DFT results

According to HSE, the (100) surface of UOS (P4/nmm) (3.7 Å film) has a valence band maximum below the vacuum level of 5.85 eV.
At the HLE17 level, rhombohedral Cs4BeP2(11-20) surface (R-3m, no. 166) (6.0 Å film) shows a valence band maximum below the vacuum level of 1.96 eV.
At the HSE level, tetragonal In2TeS4(100) surface (I4/m, no. 87) (7.3 Å film) shows a valence band maximum below the vacuum level of 6.54 eV.
According to TASK, a nanosheet of Hf2SSe3 has a valence band maximum below the vacuum level of 6.19 eV.